Calculated properties

According to vdW-DF2, imidazole adsorbed on TiN(111), with a full layer of NH in the places of the next N (coverage 1.08 per nm², intact) (remark: not checked against measurements; an idealized termination) has an adsorption energy E_ads (negative = exothermic) of -0.38 eV.
At the B2GP-PLYP-D3(BJ)//ωB97X-D3(BJ) level, gaseous SeCl3 (name: selenium trichloride) shows an adiabatic electron affinity (AEA) of 3.95 eV.
At the r2SCAN+rVV10 level, the etch step (*O)3SiCl + HCl(g) → (*O)2SiCl2 + *OH (HCl breaking the Si-O back bond) on OH-functionalized amorphous SiO₂ at 4.1 OH/nm² (at the Si that starts bonded to O at 1.61, O at 1.62, O at 1.64 and Cl at 2.04 Å, whose 1.64 Å bond breaks, 1.45 nm² cell) (remark: one patch of a glass that a learned potential made; one site of one small amorphous model; the reference surface relaxed to a lower form; the surface is metastable, as it has a lower form; so low a frequency is only rough) shows a transition-state imaginary frequency ν‡ (lower limit) of 125 cm^-1.
According to r2SCAN on r2SCAN+rVV10 geometries, the reaction Si-CH3 + H2 → Si-H + CH4 of one molecule with one Si-CH3 bond in porous low-k organosilicate glass (SiCOH) with two methyl groups per three Si atoms (simulated as Si₂₇C₁₈O₄₅H₅₄) (at one 1.83 Å bond picked for a low product, with the attacked Si bonded to 3 O and 1 C, and the leaving C to 3 H and 1 Si at angles of 110°, 110° and 111° to the bond) (remark: the same calculation in r2SCAN+rVV10 missed its lab check on reaction energies; the glass is a bond-switching model) has an E_products − E_reactants (free molecule and empty glass as reactants, byproduct removed to the gas phase) of -0.23 eV.
According to PBEsol ΔSCF on r2SCAN+rVV10 geometries, a surface Ni atom (bonded to 4 Si, and to Cl of the adsorbate; 0.2 Å above the adsorbate-free surface's top heavy atom) beside reacted SiHCl3 (split into Cl2HSi (on Ni and Si) and Cl (on Si)) on clean (010) face of orthorhombic NiSi (Pnma, shortest axis b) (coverage 0.89 per nm²) (remark: its lab check passed, but had no case like this; the thin slab distorts; the surface is metastable, as it has a lower form; other products may be lower) has a Ni 2p3/2 chemical shift referenced to the substrate's own Ni 2p3/2 line of -0.88 eV.
At the LAK on r2SCAN geometries level, a Ga atom (neighbours O at 1.86, 1.86, 1.89 and 1.98 Å; nearest metal Ga at 2.98 Å; 2.1 Å from the defect) at an O vacancy (charge +1; the missing O was bonded to 1 In and 2 Ga; nearest metals In at 2.1 Å, Ga at 2.1 Å, Ga at 2.8 Å, Ga at 3.2 Å and Ga at 3.3 Å) in amorphous indium gallium zinc oxide with an atomic ratio of In:Ga:Zn = 1:3:2 (remark: a learned potential made the glass; it may ionize in a larger cell; this form is never the stable one in HSE06) shows a s-orbital spin population in the atom's PAW sphere of 0.009 electrons, an atomic p spin population (PAW sphere) of 0.006 electrons and an on-site d spin population (PAW sphere) of 0.008 electrons.
At the scalar-relativistic r2SCAN level, a free pair of neutral germanium and selenium atoms (lowest electronic state found, positive if the Se end is positive) shows a dipole moment function μ(R) at R = 0.6 Å of 0.95 D, a dipole moment function μ(R) at R = 0.7 Å of 0.67 D, a dipole moment function μ(R) at R = 0.8 Å of 0.86 D, a dipole moment function μ(R) at R = 0.9 Å of 1.08 D, a dipole moment function μ(R) at R = 1 Å of 1.22 D and a dipole moment function μ(R) at R = 1.1 Å of 1.28 D.
At the HSE06 level, an O vacancy near the interfaces of ZrO₂ over SiO₂ on Si(001) (2.2 Å into the amorphous SiO2 from interface 1, the upper (001) face of Si against SiO2, at a site bonded to 2 Si) (remark: one site in one model; shallow levels aren't counted) shows a charge state of lowest formation energy over the whole Si band gap of 0.00 e.
According to rev-vdW-DF2 on r2SCAN+rVV10 geometries, single Ni atom on free-standing monolayer 1H-MoS₂ with one S of the top layer substituted by O (remark: not checked against measurements) has a top-to-bottom penetration barrier (E_b) from the as-landed adsorbed state of 3.73 eV and a permeation barrier through the sheet from the lower side, relative to the adsorption site where the atom lands of 4.20 eV.
According to r2SCAN+rVV10//rev-vdW-DF2, Mo((CH3)3CN)(N(CH3)2)2 adsorbed on Si-terminated hexagonal MoSi2(10-11) (remark: the same calculation in rev-vdW-DF2 missed its lab check) has a formation energy ΔE_f with respect to solid molybdenum and gaseous CH₄, NH₃ and H₂ of 5.53 eV.
At the HSE06 level, the point defect Li_Hf in monoclinic HfO₂ (charge -2, spin 1/2, about C1 symmetry, nucleus: O with 2 Hf at 2.14 to 2.21 Å and 1 Li at 2.18 Å, with the most spin) (remark: this charge is never the stable one) shows a PAW-sphere p spin population of the atom of 0.695 electrons.
According to harmonic transition-state theory on r2SCAN+rVV10//rev-vdW-DF2, the reaction Al(N(CH3)2)(CH3)2* → Al(CH3)2* + N(CH3)2* on Mo(111) (remark: the same calculation in rev-vdW-DF2 missed its lab check on barriers; only an estimate, as no saddle converged) has a log10 of the forward rate constant in s⁻¹ at 200 °C of 7.0, a log10 of the forward rate constant in s⁻¹ at 300 °C of 8.1, a log10 of the forward rate constant in s⁻¹ at 400 °C of 8.9, a log10 k_b (s⁻¹ per site, unit coverages) at 300 °C of 8.2 and a log10 of the reactive sticking coefficient at 300 °C of 0.0.
At the transition-state theory on rev-vdW-DF2//r2SCAN+rVV10 level, the etch step HCl(g) → Cl (on 1 Al) + H (on 3 Al) (HCl breaking its H-Cl bond) on clean Al(111) (1.10 nm² cell) (remark: not checked against measurements) shows a log10 of the reaction rate per free site (s⁻¹) from the gas at 1 Torr and 25 °C of 4.4, a log10 of the reaction rate per free site (s⁻¹) from the gas at 1 Torr and 250 °C of 4.1, a log10 of the reaction rate per free site (s⁻¹) from the gas at 1 Torr and 600 °C of 4.1, a log10 of the first-order rate constant in s⁻¹ for reaction of the adsorbed reactant at 25 °C of 10.1 and a log10 of the first-order rate constant in s⁻¹ for reaction of the adsorbed reactant at 250 °C of 10.8.
At the r2SCAN+rVV10 level, one triplet O2 molecule in vitreous Al₂SiO₅ (at one cell's lowest site, centred 2.39 Å from the nearest atom of the undisturbed glass, closest contact O to O 2.55 Å, at rest) (remark: a learned potential made the glass; the search can miss sites where the gas takes an electron or reacts) shows a highest harmonic vibrational wavenumber of the guest in the rigid glass of 1590 cm^-1, a harmonic wavenumber ν̃ of the 2nd highest guest mode in a rigid glass matrix of 250 cm^-1, a harmonic wavenumber ν̃ of the 3rd highest guest mode in a rigid glass matrix of 200 cm^-1, an ω_harm of the guest (4th highest mode, fixed host) of 200 cm^-1, an ω_harm of the guest (5th highest mode, fixed host) of 160 cm^-1 and an ω_harm of the guest (6th highest mode, fixed host) of 100 cm^-1.
According to RPBE//r2SCAN+rVV10, N,N-dimethylaniline adsorbed on clean Cu(111) (0.88 nm² cell) (remark: not checked against measurements) has a non-dissociative adsorption energy (negative if bound) of 0.80 eV.
At the r2SCAN-D4/SMD//B3LYP-D4 level, the aqueous reaction H2O + [PH(O)2(OPH(O)(OH))]⁻ → PH(O)(OH)2 + [PH(O)2(OH)]⁻ (undissociated molecules at 1 mol/L in pure water, no explicit solvent) (remark: checked against only a few measurements) shows a G(products) − G(reactants) at 25 °C of -0.1 kJ/mol.
At the r2SCAN+rVV10 level, Ruddlesden-Popper Ca2HfO4 ((001) film at -2% biaxial strain, space group Pbca) (remark: not checked against measurements) shows a fractional contribution of oxygen to the valence band edge of 0.93, a fractional contribution of calcium to the valence band edge of 0.05, a CBM Hf fraction of 0.65, a CBM Ca fraction of 0.28 and a CBM O fraction of 0.07.
At the transition-state theory on ωB97M-V//r2SCAN+rVV10 level, the reaction [C5H9O2]* + HfCp(NMe2)3 → NMe2* + [C5H9O2]Hf(C5H5)(NMe2)2 (HfCp(NMe2)3 = (cyclopentadienyl)tris(dimethylamido)hafnium) at a full inhibitor layer of pivalic acid (bound by tBuCOOH + NH2* → C5H9O2* + NH3; 3.4 per nm²) on NH₂/NH-terminated amorphous Si₃N₄ (4.3 NH₂/nm², 4.3 NH/nm²) (1.16 nm² cell, gas at 10 Pa) (remark: not checked against measurements; from a constrained structure, not a true saddle; its edge-sharing tetrahedra may be unusually reactive; one patch of a glass that a learned potential made; other bonds change too; the slab has a lower form; with estimated vibrations) shows an Arrhenius E_a of the reaction from the adsorbed state at 250 °C of 6.46 eV, a log10 of the forward rate constant from the adsorbed state (s⁻¹) at 250 °C of -51.3 and a base-10 logarithm of the reactive sticking coefficient, 250 °C of -63.0.
According to ωB97X-D3(BJ), the gas-phase reaction HfCp2Cl2 + cyclo[CH2SiH2CH2SiH2] → Hf(CH2SiH2CH2SiH2Cl)Cp2Cl (second reactant: a molecular model of a carbosilane ring of two Si; surface modeled: a low-k organosilicate) (remark: another of the model's groups binds in the highest saddle, which may lie too low) has an activation entropy at 298 K and 1 bar relative to the separated reactants on the singlet surface of -199.3 J/(mol K) and a ΔZPE‡ (singlet, relative to separated reactants) of 7.4 kJ/mol.
According to ωB97X-D3(BJ), the insertion reaction TaF₅ + SiH₂ → Ta(SiH₂F)F₄ in the gas phase has a Ta–F distance in the product (broken bond) of 3.57 Å, a residual Ta···F Mayer bond order in the product after cleavage of that bond of 0.02, a d(Ta–Si) of the new bond in the product of 2.62 Å, a Mayer bond index for the Ta-Si bond formed in the product of 0.97, a d(Si–F) of the new bond in the product of 1.61 Å and a Mayer bond index for the Si-F bond formed in the product of 1.08.
At the HSE06 level, the point defect Fᵢ in bixbyite Sc₂O₃ (remark: a lower state may be missing; this method missed its lab check) shows a lowest stable charge state of -1 e.
At the HSE06 level, a V_O–Y complex (2 Y in place of 2 Hf adjacent to the vacancy) near the HfO₂/In₂O₃ interface (both amorphous) (0.0 Å into the amorphous HfO2 from interface 1) (remark: one site in one model) shows a spin-only total magnetic moment of the supercell, charge state 0 of 0.00 μ_B.
According to rev-vdW-DF2, the reaction Si(CH3)(N(C(CH3)(NCH3))(CH3))* → SiN(C(CH3)(NCH3))(CH3)* + CH3* on Ir(111) (remark: not checked against measurements) has an energy change of the surface reaction, each species adsorbed on its own of 0.71 eV.
At the optB88-vdW//r2SCAN+rVV10 level, the reaction [C6H6N]* + HfCl4 → Cl* + [C6H6N]HfCl3 at a full inhibitor layer of aniline (bound by aniline → C6H6N* + H*; 4.5 per nm²) on bare TiSi₂ (C54) (001) (1.57 nm² cell) (remark: not checked against measurements; the slab has a lower form) shows an energy of the separated products relative to the separated reactants of 0.94 eV.
At the r2SCAN+rVV10 with HSE06 band edges + a hydrogenic model with r2SCAN's band mass level, the point defect Mgᵢ in In₄AsP₃ [No. 215] (an ordered alloy, in the growth that favours it most, with chemical potentials relative to the elements of -0.88 eV for Mg) (remark: a lower state may be missing; not checked against measurements) shows an E_f(q = +1, E_F = E_VBM) of 0.81 eV and an E_f(q = 0, E_F = E_VBM) of 1.95 eV.
At the ωB97M-V//ωB97X-D3(BJ) level, the gas-phase dissociative electron attachment e⁻ + SiBr2 → SiBr + Br⁻ (remark: not checked against measurements) shows a 0 K thermochemical threshold energy of 0.47 eV.
According to ωB97M-V//ωB97X-D3(BJ), the Ti(OH)₃⁺ + F dissociation pathway of isolated TiF(OH)₃⁺ (remark: not checked against measurements) has a reaction energy for dissociation at 0 K of 2.26 eV.
According to PBE0-D3(BJ)//ωB97X-D3(BJ), the gas-phase ion-pair formation e⁻ + GeMe3(OAc) → GeMe2(OAc)⁺ + CH3⁻ + e⁻ (remark: not checked against measurements) has a 0 K thermochemical threshold energy of 9.11 eV.
At the ωB97X-D3(BJ) level, gaseous Co(OMe)2⁺ (quintet, cation of: dimethoxocobalt) shows a zero-point energy correction of 2.252 eV.
According to RPBE//r2SCAN+rVV10, the etch step (*Si)2(*SiH)SnF + HF(g) + H2O(g) → (*Si)(*SiH)SnF2 + *SiH + H2O(g) (HF breaking the Sn-Si back bond, with H2O as the proton's relay; Sn in place of the reacting Si atom) on Si(100)-(2×1) slab fully H-capped at the dimers, one H per dimer atom (1.18 nm² cell) (remark: r2SCAN+rVV10 missed its lab check on barriers) has a reaction barrier with respect to the adsorbed reactant of 1.77 eV, a transition-state energy relative to the separated reactants of 1.30 eV and a reverse activation energy from the adsorbed products of 1.07 eV.
At the r2SCAN+rVV10//rev-vdW-DF2 level, the reaction CH2CHCH2* → CH2CHCH* + H* on Rh(111) (remark: not checked against measurements; the slab's lower magnetic state isn't used) shows an energy change of the surface reaction, each species adsorbed on its own of 0.00 eV.
At the r²SCAN level, an In atom (bonded to 5 O; 3.02 Å from the defect) at an O vacancy (charge 0; the missing O was bonded to 2 In, 1 Ga and 1 Zn; nearest metals Zn at 1.5 Å, In at 1.9 Å, Ga at 2.1 Å, In at 3.0 Å and Ga at 3.6 Å) in amorphous InGaZnO4 (cooled at 3 K/ps) (remark: not checked against measurements; a learned potential made the glass; includes a lasting rearrangement of the glass; with the core hole its sign may differ) shows an initial-state indium 1s core-electron binding energy minus its mean value in the film without defects of 0.20 eV and an In 1s binding energy shift in the initial-state approximation, relative to the same atom without the defect of 0.20 eV.